First-principles data

Q: What does r2SCAN give for trigonal HgSiN₂ (11-20) (P3m1) (9.4 Å film) (remark: doubtful: the cells may differ in a second way, such as a distortion that only some of them made, so their differences needn't come from the stated change)?
A: The ionization potential (IP) is 5.51 eV.

Task: estimate the r2SCAN+D3(BJ) result for β-trisilicon tetranitride (0001) (7.3 Å film).
Answer: ionization potential (IP) 6.02 eV

Task: estimate the PBE result for a sheet of GeSb2Se2Te2 (R3m) (1 layer) (remark: doubtful).
Answer: ionization potential (IP) 5.70 eV

Task: estimate the PBE result for c-boron monophosphide (1 1 0) (20.9 Å film).
Answer: ionization potential (IP) 5.48 eV

Q: What does vdW-DF-C09 give for an ultrathin sheet of hexagonal Cu₂Bi₂Al₂S₃Cl₈ (P6₃/m) (2 layers)?
A: The ionization potential (IP) is 6.40 eV.

Q: What does PBE give for aluminium arsenide (1 1 0) (22.3 Å film)?
A: The ionization potential (IP) is 5.31 eV.
As measured, AlAs (F-43m) has an ionisation energy of 6 eV.

Q: What does HSE06@PBE give for orthorhombic magnesium ditantalate (0 1 0) (Pmn2₁) (11.0 Å film)?
A: The ionization potential (IP) is 8.42 eV.

Task: estimate the PBE result for rhombohedral CdZnO₂ (11-20) (R3m) (6.9 Å film).
Answer: ionization potential (IP) 5.75 eV

Q: What does r2SCAN give for an ultrathin sheet of trigonal ScGe₂SbSe₅ (P3m1) (1 layer) (remark: doubtful)?
A: The ionization potential (IP) is 6.40 eV.

Q: What does PBE give for an ultrathin sheet of monoclinic HfSSe (Cm) (2 layers) (remark: doubtful)?
A: The ionization potential (IP) is 5.93 eV.

Q: What does LDA give for a (110) film of PbSe (about 13 Å thick, with Sn for the outermost Pb)?
A: The ionization potential (IP) is 5.19 eV.

Task: estimate the PBEsol result for monoclinic Sb₂SeTe₂ (0 1 0) (C2/m) (4.2 Å film).
Answer: ionization potential (IP) 4.80 eV